Simulation summary

* SnHg2ZnTe4 [P-4m2]: hybrid DFT (HSE06) volume 36.1 Å³/atom
* La2ZrO2 [I4/mmm]: hybrid DFT (HSE06) volume 26.2 Å³/atom
* Hf2CrN [P63/mmc]: DFT (r2SCAN) (remark: not the ground state) volume 15.4 Å³/atom
* C15b MgYNi4: PET-OMat-S (machine-learned potential) volume 14.2 Å³/atom
* PbGe14Si [P3m1]: DFT (LDA) volume 23.4 Å³/atom
* ordered In0.8Ga0.2N [I4/m], -0.8% axial strain in the [100] direction: GFN1-xTB (tight binding) volume 13.6 Å³/atom
* LiCo2Si [Fm-3m]: DFT (r2SCAN) volume 9.9 Å³/atom
* Mg2Pd [Fm-3m]: rVV10 volume 21.0 Å³/atom
* carbon ditelluride [Pa-3]: HSE06+D3 (remark: doubtful: two programs disagree under rev-vdW-DF2) volume 39.7 Å³/atom
* NdCuIn3 [I4mm]: HSE12 volume 23.3 Å³/atom
* MgIn2SiSn2 [Ibam]: DFT (PBEsol) volume 24.6 Å³/atom
* Cd5Zn2S6Se [R3m], -2% axial strain in the [0001] direction: DFT (r2SCAN) volume 24.0 Å³/atom